Crystal & Symmetry & System & Method & Result & lab value \\
\hline
LiSr₂BiSe (lithium strontium bismuth selenide) & P6₃/mmc, no. 194 & - & r2SCAN & ε_∞ (r2SCAN) 6.98 & - \\
4H-SiC & P6₃mc, no. 186 & - & r2SCAN & mass per unit volume 3.23 g/cc; decomposition energy (negative if stable) -294 meV atom⁻¹; cohesive energy 6.44 eV per atom & density 3.2 g/cm³ (4-layer polytype, ceramic, sintered, mixed 4H/6H, powder with 1.69 wt% O); SiC (phase not stated): cohesive energy 1227 kJ/mol (0 K) \\
Na₂In₂Te₃ (sodium indium telluride) & C2/m, no. 12 & neutral missing Te atom, Te-rich regime & r2SCAN & E_form 2.0 eV & - \\
Cs₂RbAl₂AsSe₃ & Pnma, no. 62 & - & HSE06 & theoretical E_g^dir 2.27 eV; theoretical E_g^SOC 2.27 eV & - \\
FeCrO₃ (iron chromium oxide) & R32, no. 155 & - & r2SCAN+U & mass per unit volume 5.20 g/cc; decomposition energy (negative if stable) 21 meV atom⁻¹ & FeCrO3 (R-3c): density 5 g/cm³ \\
KNb2Cl9 & P63/mmc & - & r2SCAN+rVV10 & ΔE_f -1.7 eV per atom & - \\
NbPdAs8 & P-31c & neutral Nb vacancy & r2SCAN+rVV10 & net moment change per monovacancy (ΔM_vac) -0.58 μ_B & - \\
intermetallic Pt₂ZrAl & P6₃/mmc, no. 194 & (101̄0) surface & r2SCAN & E_surf 2.1 J/m2 & - \\
Hf2Pt2AlSb & I-42d & - & r2SCAN & mass per unit volume 12.14 g/cc; decomposition energy (negative if stable) -80 meV atom⁻¹; cohesive energy 6.18 eV per atom & - \\
double perovskite Ba2MgWO6 & Fm-3m & - & r2SCAN, of the electrons alone, at long wavelengths & index of refraction 2.056; optical birefringence 0.000 & - \\
Fe₃Ni₄Sb₄ (iron nickel antimonide) & P4̄3m, no. 215 & - & r2SCAN & volume 18 Å^3/atom & - \\
Na₂MgGeO₄ & C222₁, no. 20 & - & HSE06 & net magnetization 0.0 Bohr magnetons per atom & - \\